Simulation summary

- orthorhombic TiP₂ [Pnma]: rev-vdW-DF2 (remark: not checked against measurements) harmonic free energy of formation at 200 °C (from solid Ti and black phosphorus) -0.856 eV/atom, harmonic free energy of formation at 300 °C (from solid Ti and black phosphorus) -0.850 eV/atom, harmonic free energy of formation at 400 °C (from solid Ti and black phosphorus) -0.845 eV/atom
- wurtzite GaN [P6₃mc], Pt at an interstitial site (Ptᵢ), N↑ − N↓ equivalent to 0 μB at q = +2 and 1 μB at q = +1: HSE06 (remark: such barriers missed their lab check, and real ones can be far lower) classical capture barrier from the configuration-coordinate curves (hole capture at charge +1) 0.06 eV, Marcus capture barrier (hole capture at charge +1) 0.01 eV
- BCl₃ on clean NiSi(010) (Pnma setting, b the shortest axis), coverage 0.89 per nm², reacted: split into BCl2 (on Ni and Si) and Cl (on Si), 1 B-Cl bond opened: r2SCAN+rVV10 (remark: not checked against measurements; the thin slab distorts; the surface is metastable, as it has a lower form; other products may be lower) reactive adsorption energy from the gas (negative if exothermic) -1.98 eV
- isolated neutral Fe–Tl diatomic system, lowest-energy state found, separate α and β spatial orbitals: scalar-relativistic r2SCAN expectation value of S² (0.8 Å apart) 0.78, expectation value of S² (0.9 Å apart) 1.10, expectation value of S² (1 Å apart) 8.76, expectation value of S² (1.1 Å apart) 8.76, expectation value of S² (1.2 Å apart) 8.76, expectation value of S² (1.3 Å apart) 1.81
- additional H atom in a-Cu₅₀Zr₅₀, averaged over structural models, excluding tunneling: PBEsol + harmonic transition-state theory on rescaled r2SCAN geometries and vibrations (remark: the same calculation in r2SCAN missed its lab check on diffusion barriers; for H in metallic glasses such barriers are mostly above the measured ones; a learned potential made the glass; may be off by several orders of magnitude) log10 of the diffusivity in m²/s (25 °C) -15.7, log10 of the diffusivity in m²/s (100 °C) -13.8, log10 of the diffusivity in m²/s (400 °C) -10.5
- Al-doped rutile TiO₂ with 2 Al replacing Ti and 1 O vacancy per 16 formula units, lowest arrangement found, (110) film at -1% biaxial strain, space group Fmm2, the ideal rutile cell's axes a ≤ b: PBEsol on r2SCAN+rVV10 geometries (remark: not checked against measurements; the rutile cell can't hold a distortion that may lower it; for one orientation of the dopants) mean Born effective charge of Al along a 3.90 e, mean Born effective charge of Al along b 3.90 e, mean Born effective charge of Al along c 3.45 e, mean Born effective charge of Ti along a 5.45 e, mean Born effective charge of Ti along b 5.45 e, mean Born effective charge of Ti along c 7.06 e
- alpha-quartz SiO₂, defect pair of Si-site C and a vacancy on the Si sublattice (CSi–VSi), charge 0, C1 symmetry, local vibrational mode: the 2nd highest of 5, in a phonon gap: r²SCAN (remark: may depend on the cell's size and k-points) share of the mode's kinetic energy (on an O 1.38 Å from the defect's C) 0.03, angle of the motion from the c axis (for the defect's C) 67 degrees
- InGaZnO₄ (amorphous), O atom (bonded to 2 In, 1 Ga and 1 Zn at 2.05 to 2.19 Å), defect-free, melt-quenched sample 3: r²SCAN (remark: such values missed their lab check; a learned potential made the glass) quadrupole coupling C_Q of ¹⁷O -1.43 MHz, field-gradient asymmetry η 0.80